DFT results

InScSe2 in P4/mmm, no. 123
functional: DFT-PBEsol
heat of formation: -0.96 eV atom⁻¹